DFT (r2SCAN) gives Re3BeAlSi4 [P4/nmm] a density of 10.26 g/cm3, an atomization energy per atom of 5.85 eV atom⁻¹ and a DOS(E<sub>F</sub>) of 0.06 per eV per atom.
DFT-PBEsol predicts that C1 Hf3 In1 [Pm-3m] has a density of 12.33 g/cm3 and a DOS(E<sub>F</sub>) of 0.44 per eV per atom.
DFT-PBEsol predicts that Li2 N4 Nb1 Zr2 [R-3m] has a density of 6.10 g/cm3 and a DOS(E<sub>F</sub>) of 0.25 per eV per atom.
DFT (r2SCAN) gives Be22 Hf6 Li1 [Fm-3m] a density of 6.66 g/cm3, a formation energy ΔE<sub>cp</sub> relative to the most competing phases of 31 meV atom⁻¹, an atomization energy per atom of 4.45 eV atom⁻¹ and a DOS(E<sub>F</sub>) of 0.35 per eV per atom.
DFT (r2SCAN) gives Br1 I1 N2 Ti2 [Pmm2] a density of 4.50 g/cm3, a formation energy ΔE<sub>cp</sub> relative to the most competing phases of 6 meV atom⁻¹ and an atomization energy per atom of 5.07 eV atom⁻¹.
DFT (r2SCAN) gives MgMoN2 [P63/mmc] a density of 6.38 g/cm3 and an atomization energy per atom of 5.30 eV atom⁻¹.
r2SCAN+rVV10 gives NaLi2Cu2S3 [P-3m1] a density of 3.19 g/cm3, a formation energy ΔE<sub>cp</sub> relative to the most competing phases of 87 meV atom⁻¹, an atomization energy per atom of 3.61 eV atom⁻¹ and a DOS(E<sub>F</sub>) of 0.30 per eV per atom.
When Pb1 S1 (Fm-3m) is measured, the cohesive energy is 574.2 kJ/mol (298.15 K, atomisation enthalpy at 298 K). When Pb1 S1 (phase not stated) is measured, the density is 7500 kg/m³ (cubic). r2SCAN+rVV10 predicts that Pb1 S1 [Cmcm] has a density of 7.70 g/cm3, a formation energy ΔE<sub>cp</sub> relative to the most competing phases of 19 meV atom⁻¹ and an atomization energy per atom of 3.74 eV atom⁻¹.